When the surface reaction WCl(ads) → W(ads) + Cl(ads) on W(110) is calculated with r2SCAN+rVV10//rev-vdW-DF2 (remark: the same calculation in rev-vdW-DF2 missed its lab check), the intrinsic activation energy of the surface step, from the adsorbed reactant is 0.55 eV.
We ran RPBE//rev-vdW-DF2 on the dissociation of adsorbed SiCl2CH3 into adsorbed CH3 and SiCl2 on the Si-terminated C54 TiSi2(111) surface and found that its intrinsic activation energy of the surface step, from the adsorbed reactant is 0.80 eV.
We ran r2SCAN+rVV10//rev-vdW-DF2 on CH3CHC* → CH2CHC* + H* on the Si-terminated TaSi2(10-12) surface (remark: the same calculation in rev-vdW-DF2 missed its lab check) and found that its intrinsic activation energy of the surface step, from the adsorbed reactant is 0.99 eV.
When the surface reaction RhCl(PF3)2_ads → Rh(PF3)2_ads + Cl_ads on Rh(111) with 5.7 × 10¹⁴ cm⁻² of preadsorbed NH (1.57 nm² cell) is calculated with RPBE//rev-vdW-DF2, the intrinsic activation energy of the surface step, from the adsorbed reactant is 0.39 eV, the transition-state energy relative to the gas-phase reactant is -0.83 eV and the coverage-induced shift of the transition-state energy from its clean-surface value, both relative to the gas phase is 0.78 eV.
When the reaction Ru(acac)2(CO)2* → Ru(CH3C(O)CHC(CH2)O)(acac)(CO)2* + H* on Ru(0001) precovered with 15.7 Si per nm² (1.59 nm² cell, acac: acetylacetonate) is calculated with rev-vdW-DF2 (remark: this method missed its lab check on clean surfaces' barriers; the search may have missed a lower arrangement of the layer; the barrier may be too low, as DFT didn't follow the whole path), the intrinsic activation energy of the surface step, from the adsorbed reactant is 0.61 eV and the transition-state energy relative to the gas-phase reactant is -0.25 eV.
When the reaction AlBrCl2* → AlBrCl* + Cl* on Al-terminated Al3Ta(110) is calculated with r2SCAN+rVV10//rev-vdW-DF2 (remark: the same calculation in rev-vdW-DF2 missed its lab check), the intrinsic activation energy of the surface step, from the adsorbed reactant is 0.59 eV and the transition-state energy relative to the gas-phase reactant is -1.90 eV.
We ran optB88-vdW//rev-vdW-DF2 on the reaction Ti(CH3CH(CH3)O)* → Ti(CH3C(CH3)O)* + H* on N/Ti-terminated TiN(100) (remark: the same calculation in rev-vdW-DF2 missed its lab check; the barrier may be too low, as DFT didn't follow the whole path; the top lies below the separated reactants or products) and found that its intrinsic activation energy of the surface step, from the adsorbed reactant is 0.76 eV.
We ran rev-vdW-DF2 on OSiO_ad → SiO_ad + O_ad on RhSi(011) (MnP-type, Si-terminated, axes b < a < c) (remark: this method missed its lab check) and found that its intrinsic activation energy of the surface step, from the adsorbed reactant is 1.28 eV.
We ran r2SCAN+rVV10//rev-vdW-DF2 on the reaction OH* → H* + O* on Al-terminated γ-TiAl(110) (remark: the same calculation in rev-vdW-DF2 missed its lab check; the slab's lower magnetic state isn't used) and found that its intrinsic activation energy of the surface step, from the adsorbed reactant is 0.57 eV.
We ran optB88-vdW//rev-vdW-DF2 on the reaction SiHF3* → SiHF2* + F* on Si-terminated PtSi(011) (axes b < a < c) (remark: the same calculation in rev-vdW-DF2 missed its lab check) and found that its intrinsic activation energy of the surface step, from the adsorbed reactant is 0.88 eV and its transition-state energy relative to the gas-phase reactant is 0.59 eV.
We ran rev-vdW-DF2 on SiH2OCH3* → SiHOCH3* + H* on the Si-terminated NbSi2(10-12) surface (remark: this method missed its lab check; the surface itself rearranges) and found that its intrinsic activation energy of the surface step, from the adsorbed reactant is 0.35 eV.
We ran r2SCAN+rVV10//rev-vdW-DF2 on BHOC(CH3)(CHC(CH3)(O))* → BH* + acac* on Ir(211) (acac: acetylacetonate) (remark: the same calculation in rev-vdW-DF2 missed its lab check) and found that its intrinsic activation energy of the surface step, from the adsorbed reactant is 0.81 eV.